r2SCAN meta-GGA predicts that Ca<sub>5</sub>InSi<sub>2</sub> [I4/mcm] has a ΔE<sub>f</sub> of -0.56 eV/atom.
r²SCAN+rVV10 gives BaThCl<sub>6</sub> [P-6] a ΔE<sub>f</sub> of -2.75 eV/atom.
PBEsol+DMFT at 600 K with a fixed double counting predicts that LiCo<sub>3</sub>S<sub>4</sub> [I-42m] (double counting: fixed, kelvin: 600) has a percentage of magnetic-ion-derived states at the poorer edge of the DMFT gap E<sub>g</sub>, reported as 0 if E<sub>g</sub> is zero or set by a wide band of 0.0 % and a mean persistent Co moment (DMFT) of 1.0 μB.
r²SCAN+rVV10 gives SbN [Pmn2<sub>1</sub>] a calculated smallest direct band-gap energy E<sub>g</sub>,dir of 2.05 eV.